Computed values

Compound & Space group & Case & Functional & Result \\
\hline
BaCuGaP$_{2}$ & I$\bar{4}$m2, No. 119 & uniaxial strain ε = +1% along [100] & DFT (PBEsol) & V/N 19.8 A^3/atom \\
AlBN$_{2}$ & P$\bar{3}$m1, No. 164 & at a pressure of 3 GPa & HSE06@PBE & calculated band gap 3.08 eV \\
Pd$_{2}$SiGe & P2$_{1}$, No. 4 & - & DFT (PBE) & density of electronic states g(E) within roughly 0.2 eV on either side of the Fermi level 0.306 states/eV per atom \\
BaSrBi & Imm2, No. 44 & -3.6% equibiaxial strain in (100) & AM05 & V/N 39.1 A^3/atom \\